Calculated properties

Ba4GeP4 [P-43n] / r²SCAN+rVV10 / nearest-neighbour Ge–P distance 2.37 Å / nearest-neighbour Ba–Ge distance 3.28 Å / nearest-neighbour Ba–P distance 3.28 Å
WCs2Se4 [No. 62] / r²SCAN+rVV10 / nearest-neighbour W–Se distance 2.31 Å / nearest-neighbour Cs–Se distance 3.55 Å
UCd2MgO6 [No. 14] / r²SCAN / nearest-neighbour U–O distance 2.07 Å / nearest-neighbour Mg–O distance 2.09 Å / nearest-neighbour Cd–O distance 2.26 Å
Sn4CuIr3Sr2 [No. 115] / r²SCAN / nearest-neighbour Ir–Sn distance 2.63 Å / nearest-neighbour Cu–Sn distance 2.64 Å / nearest-neighbour Sr–Ir distance 3.48 Å
Ru5Sr2B4 [No. 69] / r²SCAN / nearest-neighbour Ru–B distance 2.11 Å / nearest-neighbour Sr–B distance 3.04 Å
ZnCaAsI [No. 166] / r²SCAN+rVV10 / nearest-neighbour Zn–As distance 2.54 Å / nearest-neighbour Ca–As distance 3.01 Å / nearest-neighbour Ca–I distance 3.08 Å
LiCuInF6 [P42nm] / r²SCAN+U / nearest-neighbour Cu–F distance 1.92 Å / nearest-neighbour Li–F distance 1.97 Å / nearest-neighbour In–F distance 2.04 Å
Al2Ni2Ca3 [No. 57] / r²SCAN / nearest-neighbour Ni–Al distance 2.47 Å / nearest-neighbour Ca–Ni distance 2.85 Å / nearest-neighbour Ca–Al distance 2.95 Å
NiH10P4O16 [No. 2] / r²SCAN+U+rVV10 / nearest-neighbour H–O distance 0.98 Å / nearest-neighbour P–O distance 1.51 Å / nearest-neighbour Ni–O distance 2.04 Å
PuCrCsCl6 [No. 5] / r²SCAN+U / nearest-neighbour Cr–Cl distance 2.40 Å / nearest-neighbour Pu–Cl distance 2.68 Å / nearest-neighbour Cs–Cl distance 3.49 Å
Pd3MoTi4 [No. 123] / r²SCAN / nearest-neighbour Ti–Mo distance 2.67 Å / nearest-neighbour Ti–Pd distance 2.75 Å
BiSn2Cl7 [C2/c] / r²SCAN+rVV10 / nearest-neighbour Sn–Cl distance 2.51 Å / nearest-neighbour Bi–Cl distance 2.59 Å